compound  symmetry  case  functional  remark  formation energy [eV]
rhombohedral Li5HF4  R-3m, no. 166  neutral lithium vacancy (site 2 of 3), 40-atom simulation cell, with respect to the elemental phases  PBEsol  -  3.86
tetragonal CaPt2Ga2 intermetallic  P4/nmm, no. 129  neutral calcium vacancy, 30-atom simulation cell, with respect to the elemental phases  r²SCAN  -  3.37
TiTaCr4  F-43m  neutral Cr vacancy, 24-atom cell, from the pure elements  r²SCAN  -  3.19
tetragonal scandium zirconium indium nitride (ScZr2InN)  P4/mmm, no. 123  neutral oxygen at an interstitial site, 30-atom simulation cell, with respect to the elemental phases  r2SCAN+rVV10  -  -4.26
rhombohedral magnesium cadmium telluride (MgCd5Te6)  R3, no. 146  neutral interstitial tellurium, 24-atom simulation cell, with respect to the elemental phases  HSE06  doubtful: it includes the strain energy of another functional's geometry  1.58
HfTiC2  P4/nmm  neutral C vacancy (next to 1 Hf and 5 Ti), 32-atom cell, from the pure elements  PET-MAD-S 1.6 (machine-learned potential)  -  0.97
HfZr2Rh2NiAl3  Cm  neutral Hf-on-Rh antisite, 27-atom cell, from the pure elements  MACE-MPA-0 (machine-learned potential)  -  3.37
hexagonal scandium manganese arsenide (Sc6MnAs2)  P-62m, no. 189  neutral hydrogen at an interstitial site, 27-atom simulation cell, with respect to the elemental phases  HSE06  doubtful: it includes the strain energy of another functional's geometry  -0.64
tetragonal SrY2Sn9 intermetallic  P4/mmm, no. 123  neutral tin vacancy (site 3 of 4), 24-atom simulation cell, with respect to the elemental phases  rSCAN  doubtful: it includes the strain energy of another functional's geometry  0.55
orthorhombic scandium aluminum nitride (Sc5AlN6)  Pmmm, no. 47  neutral oxygen at an interstitial site, 48-atom simulation cell, with respect to the elemental phases  LDA  doubtful: it includes the strain energy of another functional's geometry  -0.99
monoclinic magnesium tin mercury telluride (MgSn2HgTe4)  P2/m, no. 10  neutral tin vacancy (site 2 of 2), 32-atom simulation cell, with respect to the elemental phases  r²SCAN  -  0.16
orthorhombic Ca2RhPdSn4 intermetallic  Amm2, no. 38  neutral calcium antisite on the rhodium site, 32-atom simulation cell, with respect to the elemental phases  MS-PBEl  doubtful: it includes the strain energy of another functional's geometry  2.64
triclinic La5B2N4O2  P-1, no. 2  neutral oxygen vacancy, 26-atom simulation cell, with respect to the elemental phases  PBEsol  doubtful: it relaxed to a cell whose proportions differ from the given one's by over 8%  6.34
monoclinic Pd2In intermetallic  C2/m, no. 12  neutral palladium vacancy (next to 5 In and 7 Pd), palladium-rich, 36 atoms/cell  r²SCAN  -  1.18
monoclinic V6C5  C2/m, no. 12  neutral carbon vacancy (site 1 of 3), carbon-rich, 33 atoms/cell  vdW-DF-cx  doubtful: it includes the strain energy of another functional's geometry  1.70
CaSnAs2O8  C2/m  neutral As vacancy, 48-atom cell, from the pure elements  HSE06  -  8.48
Zr5Ru  P4/mmm  neutral Ru vacancy, 24-atom cell, Zr-rich  vdW-DF-cx  doubtful: it includes the strain energy of another functional's geometry  0.96
trigonal AuAcAsH  P3m1, no. 156  neutral actinium vacancy, 32-atom simulation cell, with respect to the elemental phases  r²SCAN  -  5.70
orthorhombic cesium copper zinc selenide (CsCuZnSe2)  Cmme, no. 67  neutral interstitial copper, 30-atom simulation cell, with respect to the elemental phases  PET-OMat-S (machine-learned potential)  -  1.07
cubic RhZn7 intermetallic  Fm-3m, no. 225  neutral zinc vacancy (next to 2 Rh and 10 Zn), rhodium-rich, 32 atoms/cell  PBEsol  -  0.65
CeCr2CSi2  P4/mmm  neutral C-on-Si antisite, 24-atom cell, from the pure elements  HSE06  doubtful: it includes the strain energy of another functional's geometry  2.72
orthorhombic GaIn3P3As  Amm2, no. 38  neutral gallium antisite on the arsenic site, 32-atom simulation cell, with respect to the elemental phases  r2SCAN+D3(BJ)  -  2.26
B3N2As  P3m1  neutral B-on-As antisite (site 1 of 2), 48-atom cell, from the pure elements  HSE06  doubtful: it includes the strain energy of another functional's geometry  -2.71
monoclinic SnHf2GeO8  P2/m, no. 10  neutral hydrogen at an interstitial site, 24-atom simulation cell, with respect to the elemental phases  r2SCAN+D3(BJ)  -  1.25
triclinic Bi5SbS4Te5  P1, no. 1  neutral bismuth vacancy (site 2 of 5), 30-atom simulation cell, with respect to the elemental phases  vdW-DF-cx  doubtful: it includes the strain energy of another functional's geometry  2.10
monoclinic ZnCd4S4Se  Cm, no. 8  neutral selenium antisite on the cadmium site (site 3 of 4), 30-atom simulation cell, with respect to the elemental phases  HSE06  doubtful: it includes the strain energy of another functional's geometry  3.42
trigonal Mg3Y3PtGa2 intermetallic  P31m, no. 157  neutral yttrium vacancy, 27-atom simulation cell, with respect to the elemental phases  LDA  doubtful: it includes the strain energy of another functional's geometry  3.66
tetragonal Pd5Ag4Zn intermetallic  P4/mmm, no. 123  neutral palladium vacancy (site 3 of 3), 40-atom simulation cell, with respect to the elemental phases  SevenNet-l3i5 (machine-learned potential)  -  1.24
tetragonal YCuZnAl2 intermetallic  I4mm, no. 107  neutral interstitial yttrium, 25-atom simulation cell, with respect to the elemental phases  r²SCAN  -  4.79
PtPd2Cu9  P4/mmm  neutral Cu vacancy (site 2 of 4), 48-atom cell, from the pure elements  PBEsol  -  1.43
rhombohedral barium tantalum ruthenium oxide (Ba4TaRu3O12)  R-3m, no. 166  neutral barium vacancy (site 1 of 2), 40-atom simulation cell, with respect to the elemental phases  SevenNet-0 (machine-learned potential)  -  5.52
Cs2PbPdCl6  Fm-3m  neutral Cl vacancy, 40-atom cell, from the pure elements  SevenNet-0 (machine-learned potential)  -  0.91